DFT results

* LaAuS2 in R-3m, No. 166: r2SCAN V/N 31.1 Å^3/atom
* Al4PAsSb2 in Cm, No. 8: MACE-MPA-0 (machine-learned potential) V/N 25.5 Å^3/atom
* La2FeCoO6 in R-3: r2SCAN V/N 11.5 Å^3/atom
* ordered W0.5Mo0.5Ru3 in P-3m1, No. 164: PET-OMAD-S (machine-learned potential) V/N 13.8 Å^3/atom
* CsRbPtC2 in P3m1, No. 156: HSE06 V/N 28.2 Å^3/atom
* Cs2SeTe2 in Cmc21: PBEsol V/N 40.7 Å^3/atom
* CuAg3O4 in Fmmm: HSE06 (remark: doubtful: it relaxed to a cell whose proportions differ from the given one's by over 8%) V/N 14.2 Å^3/atom
* Ag5Cu4 in P31m: r²SCAN+D3(BJ) V/N 14.5 Å^3/atom
* Y4CTe2 in C2/m, No. 12: r2SCAN V/N 25.1 Å^3/atom
* GdPd2Ga2Si in Cmmm, No. 65: SOGGA V/N 16.6 Å^3/atom
* Ta6W5Co in Immm: HSE06 V/N 16.4 Å^3/atom
* Pd6Ga6AlCd2 in R-3, No. 148: optPBE-vdW V/N 17.9 Å^3/atom
* InGaSe3 in Cmc21: PET-OMat-S+D3(BJ) (machine-learned potential) V/N 25.6 Å^3/atom
* SrAlSiH in P3m1: HSE06 V/N 19.0 Å^3/atom
* Ir4Co in I4/m, No. 87: r2SCAN V/N 13.7 Å^3/atom
* Rh2Ag3AuZn6 in I4mm: r²SCAN+SOC V/N 14.8 Å^3/atom